formula; system; method; remark; result
gas-phase reaction TiBr → Ti + Br; -; ωB97M-V//PBE0-D3(BJ); a ground state's spin is unsure; "bond dissociation enthalpy (BDE) at 298 K 351.5 kJ/mol; Gibbs free energy of reaction at 298 K and 1 bar 324 kJ/mol; Gibbs free energy of reaction at 500 K and 1 bar 305 kJ/mol; Gibbs free energy of reaction at 700 K and 1 bar 286 kJ/mol"
gas-phase reaction InH2(nPr) → InH2 + nPr; -; r²SCAN-D4//PBE0-D3(BJ); not checked against measurements; bond dissociation enthalpy (BDE) at 298 K 223.8 kJ/mol
gas-phase reaction BiBr → Bi + Br; -; r²SCAN-D4//PBE0-D3(BJ); "not checked against measurements; spin-orbit coupling is treated only roughly"; bond dissociation enthalpy (BDE) at 298 K 259.1 kJ/mol
gas-phase reaction SeMe(hmds) → SeMe + hmds; hmds: bis(trimethylsilyl)amido; CCSD(T)//PBE0-D3(BJ); not checked against measurements; bond dissociation enthalpy (BDE) at 298 K 266.6 kJ/mol